Calculated properties

Within PBE+D3(BJ), TiSnS4 (C2/m) is found to have a volume of 20.4 Å³/atom.